Calculated properties

Q: What does ωB97M-V/SMD//B3LYP-D4 with 12 explicit outer waters give for the aqueous half-reaction [SnCl3(OH)3]²⁻ + 2 H⁺ + 2 e⁻ ⇌ [SnCl3(OH)]²⁻ + 2 H2O (remark: the method's mean absolute error on like measurements is 0.19 V; a species often fell apart among outer waters)?
A: The standard reduction potential E° versus the standard hydrogen electrode is 0.18 V.

Task: estimate the r2SCAN-D4/SMD//B3LYP-D4 with no outer waters and a literature proton hydration energy result for the half-reaction [NiF2(H2O)4]⁺(aq) + e⁻ → [NiF2(H2O)4](aq) (remark: the same calculation in ωB97M-V/SMD missed its lab check; the method's mean absolute error on like measurements is 0.26 V).
Answer: standard reduction potential E° versus the standard hydrogen electrode 1.61 V

Task: estimate the PBE0-D3(BJ)/SMD//B3LYP-D4 with 12 explicit outer waters result for the aqueous half-reaction [Au(C2O4)(H2O)2]⁺ + 2 e⁻ ⇌ [Au(C2O4)(H2O)]⁻ + H2O (ligand, in any protonation state: oxalate) (remark: the method's mean absolute error on like measurements is 0.19 V).
Answer: standard reduction potential E° versus the standard hydrogen electrode 1.18 V

Q: What does ωB97M-V/SMD//B3LYP-D4 with 12 explicit outer waters give for the aqueous half-reaction [Pt(OH)4(H2O)2] + 2 e⁻ ⇌ [Pt(OH)4]²⁻ + 2 H2O (remark: the method's mean absolute error on like measurements is 0.19 V)?
A: The standard reduction potential E° versus the standard hydrogen electrode is 0.40 V.

Task: estimate the ωB97M-V/SMD//B3LYP-D4 with no outer waters and a literature proton hydration energy result for the aqueous half-reaction [MoOF5]⁻ + e⁻ ⇌ [MoOF5]²⁻ (remark: this method missed its lab check; the method's mean absolute error on like measurements is 0.49 V).
Answer: standard reduction potential E° versus the standard hydrogen electrode 0.87 V

Q: What does ωB97M-V/C-PCM//B3LYP-D4 with no outer waters and a literature proton hydration energy give for the aqueous half-reaction [Fe(C6H5N3)(H2O)5]³⁺ + e⁻ ⇌ [Fe(C6H5N3)(H2O)5]²⁺ (ligand, in any protonation state: benzotriazole) (remark: the same calculation in ωB97M-V/SMD missed its lab check)?
A: The standard reduction potential E° versus the standard hydrogen electrode is 2.41 V.

Task: estimate the PBE0-D3(BJ)/SMD//B3LYP-D4 with 12 explicit outer waters result for the aqueous half-reaction [Ce(C4H4O6)(H2O)6]²⁺ + e⁻ ⇌ [Ce(C4H4O6)(H2O)6]⁺ (ligand, in any protonation state: L-tartrate) (remark: the method's mean absolute error on like measurements is 0.19 V).
Answer: standard reduction potential E° versus the standard hydrogen electrode 1.63 V

Q: What does PBE0-D3(BJ)/SMD//B3LYP-D4 with no outer waters and a literature proton hydration energy give for the aqueous half-reaction [Ce(OH)(H2O)7]³⁺ + e⁻ ⇌ [Ce(OH)(H2O)7]²⁺ (remark: the same calculation in ωB97M-V/SMD missed its lab check; the method's mean absolute error on like measurements is 0.38 V)?
A: The standard reduction potential E° versus the standard hydrogen electrode is 1.68 V.

Q: What does PBE0-D3(BJ)/SMD//B3LYP-D4 with 12 explicit outer waters give for the aqueous half-reaction [Cu(C4H4NO2)(H2O)4]⁺ + e⁻ ⇌ [Cu(C4H4NO2)(H2O)] + 3 H2O (ligand, in any protonation state: succinimidate) (remark: the method's mean absolute error on like measurements is 0.19 V)?
A: The standard reduction potential E° versus the standard hydrogen electrode is 0.42 V.

Q: What does ωB97M-V/C-PCM//B3LYP-D4 with no outer waters and a literature proton hydration energy give for the aqueous half-reaction [Cr(H2O)6]³⁺ + e⁻ ⇌ [Cr(H2O)6]²⁺ (remark: the same calculation in ωB97M-V/SMD missed its lab check)?
A: The standard reduction potential E° versus the standard hydrogen electrode is 1.20 V.

Task: estimate the r2SCAN-D4/SMD//B3LYP-D4 with 12 explicit outer waters result for the aqueous half-reaction [WO(OH)(H2O)4]²⁺ + H⁺ + e⁻ ⇌ [W(OH)2(H2O)4]²⁺ (remark: the method's mean absolute error on like measurements is 0.30 V).
Answer: standard reduction potential E° versus the standard hydrogen electrode -0.84 V

Task: estimate the r2SCAN-D4/SMD//B3LYP-D4 with no outer waters and a literature proton hydration energy result for the aqueous half-reaction [Fe(C6H5O7)(H2O)3] + e⁻ ⇌ [Fe(C6H5O7)(H2O)3]⁻ (ligand, in any protonation state: citrate) (remark: the same calculation in ωB97M-V/SMD missed its lab check; the method's mean absolute error on like measurements is 0.26 V).
Answer: standard reduction potential E° versus the standard hydrogen electrode -0.12 V

Q: What does ωB97M-V/SMD//B3LYP-D4 with no outer waters give for the aqueous half-reaction [SnCl(OH)3(H2O)2] + 2 H⁺ + 2 e⁻ ⇌ [SnCl(OH)(H2O)2] + 2 H2O (remark: this method missed its lab check; the method's mean absolute error on like measurements is 0.49 V)?
A: The standard reduction potential E° versus the standard hydrogen electrode is 0.33 V.

Task: estimate the PBE0-D3(BJ)/SMD//B3LYP-D4 with no outer waters result for the aqueous half-reaction [RuF2(OH)3(H2O)]⁻ + H⁺ + e⁻ ⇌ [RuF2(OH)2(H2O)2]⁻ (remark: the same calculation in ωB97M-V/SMD missed its lab check; the method's mean absolute error on like measurements is 0.38 V).
Answer: standard reduction potential E° versus the standard hydrogen electrode 0.13 V

Task: estimate the PBE0-D3(BJ)/SMD//B3LYP-D4 with no outer waters result for the aqueous half-reaction [CrO3Cl]⁻ + 2 H2O + 3 H⁺ + 3 e⁻ ⇌ [CrCl(OH)3(H2O)2]⁻ (remark: the same calculation in ωB97M-V/SMD missed its lab check; the method's mean absolute error on like measurements is 0.38 V).
Answer: standard reduction potential E° versus the standard hydrogen electrode 0.98 V

Task: estimate the ωB97M-V/SMD//B3LYP-D4 with 12 explicit outer waters result for the aqueous half-reaction [MoO3F(OH)(H2O)]²⁻ + e⁻ ⇌ [MoO2F(OH)3]³⁻ (remark: the method's mean absolute error on like measurements is 0.19 V).
Answer: standard reduction potential E° versus the standard hydrogen electrode -0.77 V

Task: estimate the LC-ωPBE-D3(BJ)/SMD//B3LYP-D4 with no outer waters and a literature proton hydration energy result for the aqueous half-reaction [MoOF3(OH)(H2O)]⁻ + e⁻ ⇌ [MoF3(OH)3]²⁻ (remark: the same calculation in ωB97M-V/SMD missed its lab check; the method's mean absolute error on like measurements is 0.44 V; a species may have a lower form).
Answer: standard reduction potential E° versus the standard hydrogen electrode -0.99 V

Q: What does ωB97M-V/SMD//B3LYP-D4 with 12 explicit outer waters plus a DLPNO-CCSD(T) correction found without them give for the aqueous half-reaction [Pt(OH)2(H2O)4]²⁺ + 2 e⁻ ⇌ [Pt(OH)2(H2O)2] + 2 H2O (remark: the method's mean absolute error on like measurements is 0.09 V)?
A: The standard reduction potential E° versus the standard hydrogen electrode is 0.83 V.

Task: estimate the r2SCAN-D4/SMD//B3LYP-D4 with 12 explicit outer waters result for the one-electron reduction of [WO(OH)2(H2O)3]⁺ to [W(OH)3(H2O)3]⁺ with uptake of one H⁺ in water (remark: the method's mean absolute error on like measurements is 0.30 V).
Answer: standard reduction potential E° versus the standard hydrogen electrode -0.99 V

Task: estimate the LC-ωPBE-D3(BJ)/SMD//B3LYP-D4 with no outer waters result for the aqueous half-reaction [Pt(OH)3(H2O)3]⁺ + 2 H⁺ + 2 e⁻ ⇌ [Pt(OH)(H2O)3]⁺ + 2 H2O (remark: the same calculation in ωB97M-V/SMD missed its lab check; the method's mean absolute error on like measurements is 0.44 V).
Answer: standard reduction potential E° versus the standard hydrogen electrode 1.07 V

Task: estimate the ωB97M-V/SMD//B3LYP-D4 with no outer waters result for the aqueous half-reaction [Ce(OH)4(H2O)2] + H⁺ + e⁻ ⇌ [Ce(OH)3(H2O)3] (remark: this method missed its lab check; the method's mean absolute error on like measurements is 0.49 V).
Answer: standard reduction potential E° versus the standard hydrogen electrode 0.94 V

Task: estimate the ωB97M-V/SMD//B3LYP-D4 with no outer waters result for the aqueous half-reaction [CeO(H2O)6]²⁺ + H2O + H⁺ + e⁻ ⇌ [Ce(OH)(H2O)7]²⁺ (remark: this method missed its lab check; the method's mean absolute error on like measurements is 0.49 V).
Answer: standard reduction potential E° versus the standard hydrogen electrode 1.45 V

Task: estimate the r2SCAN-D4/SMD//B3LYP-D4 with no outer waters and a literature proton hydration energy result for the aqueous half-reaction [Ce(H2O)9]⁴⁺ + e⁻ ⇌ [Ce(H2O)8]³⁺ + H2O (remark: the same calculation in ωB97M-V/SMD missed its lab check; the method's mean absolute error on like measurements is 0.26 V; Ce's f orbital was held fixed, which can move it by several kJ/mol).
Answer: standard reduction potential E° versus the standard hydrogen electrode 1.81 V

Q: What does r2SCAN-D4/SMD//B3LYP-D4 with 12 explicit outer waters give for the aqueous half-reaction [Ni(H2O)6]³⁺ + e⁻ ⇌ [Ni(H2O)6]²⁺ (remark: the method's mean absolute error on like measurements is 0.30 V)?
A: The standard reduction potential E° versus the standard hydrogen electrode is 1.96 V.

Task: estimate the ωB97M-V/SMD//B3LYP-D4 with 12 explicit outer waters result for the aqueous half-reaction [VO2(OH)2]⁻ + H2O + H⁺ + e⁻ ⇌ [VO(OH)3(H2O)]⁻ (remark: the method's mean absolute error on like measurements is 0.19 V).
Answer: standard reduction potential E° versus the standard hydrogen electrode 0.64 V

Task: estimate the PBE0-D3(BJ)/SMD//B3LYP-D4 with no outer waters and a literature proton hydration energy result for the aqueous half-reaction [Cu(NH2OH)(H2O)5]²⁺ + e⁻ ⇌ [Cu(NH2OH)(H2O)3]⁺ + 2 H2O (ligand, in any protonation state: hydroxylamine) (remark: the same calculation in ωB97M-V/SMD missed its lab check; the method's mean absolute error on like measurements is 0.38 V).
Answer: standard reduction potential E° versus the standard hydrogen electrode 0.52 V

Task: estimate the PBE0-D3(BJ)/SMD//B3LYP-D4 with no outer waters and a literature proton hydration energy result for the aqueous half-reaction [IrCl5(H2O)]⁻ + e⁻ ⇌ [IrCl5(H2O)]²⁻ (remark: the same calculation in ωB97M-V/SMD missed its lab check; the method's mean absolute error on like measurements is 0.38 V).
Answer: standard reduction potential E° versus the standard hydrogen electrode 0.79 V

Task: estimate the ωB97M-V/C-PCM//B3LYP-D4 with no outer waters and a literature proton hydration energy result for the aqueous half-reaction [Cu(C3H4N2)(H2O)4]²⁺ + e⁻ ⇌ [Cu(C3H4N2)(H2O)2]⁺ + 2 H2O (ligand, in any protonation state: imidazole) (remark: the same calculation in ωB97M-V/SMD missed its lab check).
Answer: standard reduction potential E° versus the standard hydrogen electrode 0.96 V

Task: estimate the PBE0-D3(BJ)/SMD//B3LYP-D4 with 12 explicit outer waters result for the aqueous half-reaction [Co(NH3)5(H2O)]³⁺ + e⁻ ⇌ [Co(NH3)5(H2O)]²⁺ (remark: the method's mean absolute error on like measurements is 0.19 V).
Answer: standard reduction potential E° versus the standard hydrogen electrode 0.72 V

Q: What does ωB97M-V/SMD//B3LYP-D4 with no outer waters give for the aqueous half-reaction [VOF3(HF)(H2O)] + H⁺ + e⁻ ⇌ [VF4(H2O)2] (remark: this method missed its lab check; the method's mean absolute error on like measurements is 0.49 V)?
A: The standard reduction potential E° versus the standard hydrogen electrode is 1.40 V.

Task: estimate the r2SCAN-D4/SMD//B3LYP-D4 with no outer waters result for the aqueous half-reaction [WO(OH)2(H2O)3]²⁺ + H⁺ + e⁻ ⇌ [WO(OH)(H2O)4]²⁺ (remark: the same calculation in ωB97M-V/SMD missed its lab check; the method's mean absolute error on like measurements is 0.26 V).
Answer: standard reduction potential E° versus the standard hydrogen electrode -0.27 V

Task: estimate the LC-ωPBE-D3(BJ)/SMD//B3LYP-D4 with no outer waters and a literature proton hydration energy result for the aqueous half-reaction [CrF2(H2O)4]⁺ + e⁻ ⇌ [CrF2(H2O)3] + H2O (remark: the same calculation in ωB97M-V/SMD missed its lab check; the method's mean absolute error on like measurements is 0.44 V).
Answer: standard reduction potential E° versus the standard hydrogen electrode -0.37 V